transition-state theory on r2SCAN+rVV10 (no better than guessing on published processes) gives the initial uptake of (cyclopentadienyl)tris(dimethylamido)hafnium after the inhibitor 3-hexyne (100 Pa; a full layer wherever it stays) on clean tungsten (110) versus OH-terminated amorphous SiO2 (4.1 OH/nm²) (precursor pressure of 10 Pa) (remark: this method missed its lab check on sticking probabilities; first steps on ideal surfaces, not a film's selectivity; one patch of a glass that a learned potential made; the slab has a lower form; this approach missed its lab check on selectivity; uptake on W(110) may be too low) a base-10 logarithm of the uptake rate on W(110) relative to SiO2 at 150 °C of -31.6, a base-10 logarithm of the uptake rate on W(110) relative to SiO2 at 250 °C of -27.7 and a base-10 logarithm of the uptake rate on W(110) relative to SiO2 at 350 °C of -25.0.